Computed values

Task: estimate the DFT (PBEsol) result for RuMn2Pd in P4/mmm.
Answer: ρ 9.824 g/cm^3, mean NN distance 2.592 Å, lattice parameter a 3.073 Å, cell parameter along the c axis 5.681 Å and ⟨dNN⟩ (Mn site, 14-fold coordination) 2.767 Å

Q: What does PBE+D3 give for Cu3AsP2Cl2 in Fmm2?
A: The average DOS within approximately ±0.2 eV of the Fermi level is 0.472 states/eV per atom.

Q: What does r2SCAN meta-GGA give for a sheet of GeSb2Te4 (-1% uniaxial strain in its plane, at right angles to a shortest lattice vector) (remark: doubtful)?
A: The E_vac − E_CBM is 4.1 eV.

Task: estimate the rVV10 result for TaSi4C3Ge2 in P3m1 (at 1 GPa).
Answer: ΔV/V -1.077 %

Task: estimate the PBE+D3(BJ) result for V2O5 in P-1.
Answer: electron effective mass 2.94 m₀

Task: estimate the DFT-LDA result for monoclinic ordered Cd0.625Hg0.375Te in Pm.
Answer: lattice parameter a 7.857 Å, b 4.553 Å, cell parameter along the c axis 14.91 Å, ρ 6.800 g/cm^3, mean NN distance 2.784 Å and interaxial angle β in the conventional cell 90.04 deg

Task: estimate the HSE06@PBE result for SrAl6HfO12 in C2 (+1.5% biaxial strain in the (001) plane).
Answer: calculated minimum direct band gap 5.184 eV

Task: estimate the GW (G₀W₀@PBE) result for HfTiO4 in I-4m2 (+2% uniaxial strain along [001]).
Answer: calculated minimum direct band gap 4.320 eV

Q: What does PW91 give for monoclinic C3HfN3Ti5 in Pm?
A: The average DOS within approximately ±0.4 eV of the Fermi level is 0.324 states/eV per atom.

Q: What does DFT (PBEsol) give for rhombohedral Ag2AuLu4Ru in R-3m?
A: The ρ is 12.48 g/cm^3, the mean NN distance is 2.887 Å, the lattice parameter a is 4.855 Å, the cell parameter along the c axis is 23.74 Å and the ⟨dNN⟩ (Ru site, 8-fold coordination) is 2.925 Å.

Task: estimate the rev-vdW-DF2 result for monoclinic SeTe7V2W2 in Pm (on the lattice of W2Mo2SeTe7).
Answer: average DOS within approximately ±0.4 eV of the Fermi level 0.514 states/eV per atom

Experiment gives PbSe (Fm-3m) a = 6.12 Å (cF8) and a density of 8.1 g/cm³ (clausthalite, cubic, single crystal).
Q: What does r2SCAN meta-GGA give for rock-salt PbSe?
A: The lattice parameter a is 6.178 Å, the ρ is 8.062 g/cm^3 and the mean NN distance is 3.089 Å.

Q: What does PET-OMat-S (machine-learned potential) give for orthorhombic C5Nb2Ta2W in Imm2?
A: The E_f is -0.4 eV/atom.

Q: What does DFT (PBE) give for MgCdCr4Se8 in F-43m (spins alternating (001) planes)?
A: The net magnetic moment μ is 0.0 μB/atom.

Q: What does r2SCAN meta-GGA give for In2AlSb3 in Imm2?
A: The G_VRH is 25.60 GPa, the VRH Young's modulus is 65.08 GPa, the isotropic Poisson ratio (VRH) is 0.271, the calculated Vickers hardness (empirical relation) is 3.865 GPa and the isotropic aggregate VP is 3.962 km s⁻¹.

Q: What does DFT (PBE) give for orthorhombic Al2As3Ga3P2 in Imm2?
A: The E_f is -0.4 eV/atom.